Computed values

[DFT (PBEsol)] MoGeSi (F222, no. 22): DOS within ~0.2 eV of EF = 0.314 states/eV per atom, modulus of rigidity (Hill average) = 102.3 GPa, VRH-averaged elastic modulus E = 261.2 GPa, isotropically averaged Drude plasma energy = 2.233 eV, (ρλ)_avg over directions = 36.51 10⁻¹⁶ Ω m², Poisson's ratio νH in the Hill approximation = 0.277
[MS0] RuPdO4 (Cmmm): average volume per atom = 10.6 Å^3/atom